First-principles data

antipolar orthorhombic (Pbca) Hf0.5Zr0.5O2 with Si on 6.25% of the cation sites (clamped to the polar phase's (111) plane at -1% biaxial strain, in its own lowest orientation, one quasi-random Hf15Zr15Si2O64 cell) was studied in r²SCAN+rVV10, where its average Bader charge of Si equals 3.27 e, its average Bader charge of Hf equals 2.73 e, its average Bader charge of Zr equals 2.69 e and its average Bader charge of O equals -1.37 e. silicon-doped HfO2 in the polar Pca2_1 phase, Si on 6.25% of cation sites (in-plane lattice fixed to the polar phase's (111) plane at +2% biaxial strain, most stable orientation of this phase, one Hf30Si2O64 special quasirandom structure) was studied in r²SCAN+rVV10 (remark: the best-oriented polar phase is strongly distorted), where its average Bader charge of Si equals 3.30 e, its average Bader charge of Hf equals 2.73 e and its average Bader charge of O equals -1.38 e.